compound & symmetry & theory & remark & result \\
\hline
Sc$_3$ZnN & R-3c, no. 167 & DFT-r2SCAN & - & electric field gradient (EFG) V$_{zz}$ at scandium nuclei -6.57 ×10²¹ V/m²; asymmetry parameter of the electric field gradient at Sc 0.02; unsigned quadrupole coupling constant (QCC) of Sc 35.0 MHz; highest NQR transition frequency for Sc 7.49 MHz; electric field gradient (EFG) V$_{zz}$ at zinc nuclei -1.27 ×10²¹ V/m²; asymmetry parameter of the electric field gradient at Zn 0.00 \\
CaNbPd$_6$ & P4/mmm, no. 123 & DFT-r2SCAN & metallic, and in good metals electrons carry most of the heat & bulk modulus divided by modulus of rigidity 2.10; longitudinal wave velocity 4.91 km/s; transverse sound velocity 2.65 km/s; mean acoustic wave velocity 2.96 km/s; Debye temperature T$_D$ 348 K; amorphous limit of the lattice thermal conductivity 0.89 W/m-K \\